r2SCAN-D4//ωB97X-D3(BJ) predicts that gaseous AlCl(NH3) (name: amminechloroaluminium) (remark: not checked against measurements) has an IE_v of 7.44 eV and an adiabatic ionisation energy of 6.98 eV.

CCSD(T)//ωB97X-D3(BJ) gives gaseous TaOF3 (name: trifluorooxotantalum) (remark: not checked against measurements) an IE_v of 12.99 eV, an adiabatic ionisation energy of 12.06 eV, an AEA of 0.94 eV and an anion VDE of 2.23 eV.